DFT results

fergusonite lutetium tantalate [C2/c], O interstitial (O_{i})
functional: r²SCAN with HSE06 band edges
remark: further charges may be stable
E_ZPL (hole capture, initial charge -1): 2.88 eV
Franck-Condon shift dFC for capture of a hole by a center of charge -1: 1.94 eV
mean phonon energy of the q → q + 1 hole-capture transition with q = -1: 29 meV
lower bound on the Huang–Rhys factor S for hole capture in charge state -1: 65.9
classical hole capture barrier (q = -1): 0.11 eV
vertical emission energy for radiative hole capture by the -1 state: 0.93 eV

BiLuO3 [Pnma], Pb replacing Bi (PbBi), defect formation energy minimized over growth conditions
functional: r²SCAN with HSE06 band edges
formation energy at the VBM for charge state +1: -0.07 eV

Ti2Cu3 contact on InGaAs2(110)
functional: r²SCAN
interfacial energy γ: 0.07 J m⁻²

FeB(001)/hexagonal CuAlO2(10-10)
functional: r²SCAN+rVV10
shortest film–substrate distance: 1.91 angstrom
interface dipole potential: 0.91 eV

BaN10Si7 [Pc], Mn replacing Si (MnSi), Wyckoff 2a (0.42, 0.03, 0.34), at the chemical potential limit that most favors the defect
functional: r²SCAN with HSE06 band edges
remark: further charges may be stable
formation energy at the VBM for charge state +2: 0.85 eV

Ba3Sn2 [P43212]
functional: r²SCAN
hole–LO-phonon Fröhlich coupling αh: 0.629
stabilisation energy of the hole polaron: 7.3 meV
polaron mass for holes: 1.0 mₑ

Pd7Se4(100)/BiO2(100)
functional: r²SCAN+rVV10
interface dipole potential: 0.92 eV

Al2Y3 [P42/mnm]
functional: r²SCAN
ωp: 1.10 eV
root-mean-square Fermi velocity: 1.38 ×10⁵ m/s
bulk resistivity × electron mean free path: 59.9 ×10⁻¹⁶ Ω m²
ωp,min: 1.06 eV
maximum plasma frequency: 1.12 eV
ρλ product along the best axis: 56.8 ×10⁻¹⁶ Ω m²

hafnium(IV) nitride [C2/m], Sc replacing Hf (ScHf), 4i site, fractional coordinates 0.23, 0, 0.73, growth regime where this defect forms most readily
functional: r²SCAN with HSE06 band edges
formation energy ΔEf with the Fermi level at the center of the bandgap: 1.43 eV

Ba2Nb2O7 [Cmc21], Ti on Nb's site, site 4a at 0 0.44 0.99, in the growth that favours it most
functional: r²SCAN with HSE06 band edges
remark: further charges may be stable
formation energy at the VBM for charge state +1: 0.53 eV
formation energy at the VBM for charge state -1: 2.56 eV

titanium dioxide-B, Si replacing Ti (SiTi), 4i site, fractional coordinates 0.19, 0, 0.78, growth regime where this defect forms most readily
functional: r²SCAN with HSE06 band edges
formation energy ΔEf with the Fermi level at the center of the bandgap: 1.14 eV

AuTa2W [Cmmm]
functional: r²SCAN
EFG Vzz (Au): 19.9 ×10²¹ V/m²
EFG asymmetry (Au): 1
absolute value of the nuclear quadrupole coupling constant of gold: 263 MHz
frequency of the uppermost Au NQR line: 152 MHz

Hg2VO3(AsO4) [Cm]
functional: r²SCAN
EFG Vzz (Hg): 17.4 ×10²¹ V/m²
EFG asymmetry (Hg): 0.39
absolute value of the nuclear quadrupole coupling constant of mercury: 163 MHz
frequency of the uppermost Hg NQR line: 83.5 MHz

SnVZr [P4/nmm]
functional: r²SCAN
remark: The state that began with all its spins parallel has lost its moments, and lies 123 meV per spin above this order in r2SCAN, which is far less than parallel spins do in the model. So its spins don't follow the model, and none of these values can be relied on
velocity of the slowest spin waves: 71 km s⁻¹

TbAuSn [P63mc], 197Au Mössbauer spectrum
functional: r²SCAN
ΔEQ(Au): 0.40 mm/s
EFG Vzz (Au): 3.77 ×10²¹ V/m²
EFG asymmetry (Au): 0.00

Ca2Ge2Pt [C2/m]
functional: r²SCAN
EFG Vzz (Pt): 20.8 ×10²¹ V/m²
EFG asymmetry (Pt): 0.27